Calculated properties

Compound; Symmetry; Theory; Result
Hg2S2SeTeZn2; Pm; DFT (PBE); "crystal density 6.242 g cm⁻³; avg. NN distance rNN 2.469 angstrom; average distance d_avg from Se to the 4 nearest atoms 2.566 angstrom; average distance d_avg from Te to the 4 nearest atoms 2.701 angstrom"
AsCo3Mn3P2; P-62m; DFT (PBE); "crystal density 7.430 g cm⁻³; avg. NN distance rNN 2.307 angstrom; unit-cell edge length a 5.913 angstrom; cell length c 3.532 angstrom; average distance d_avg from P to the 9 nearest atoms 2.403 angstrom; average distance d_avg from As to the 9 nearest atoms 2.397 angstrom"
Cs2CoNiCl6; P-3m1; DFT (PBE); "crystal density 3.506 g cm⁻³; avg. NN distance rNN 2.681 angstrom; unit-cell edge length a 7.398 angstrom; cell length c 5.957 angstrom; average distance d_avg from Ni to the 6 nearest atoms 2.423 angstrom; average distance d_avg from Co to the 6 nearest atoms 2.445 angstrom"
GeO4Sn2Zn; Pm; rVV10; "crystal density 5.207 g cm⁻³; avg. NN distance rNN 2.063 angstrom; unit-cell edge length a 4.769 angstrom; unit cell dimension b 4.035 angstrom; cell length c 7.283 angstrom; β (conventional cell) 91.04 degrees"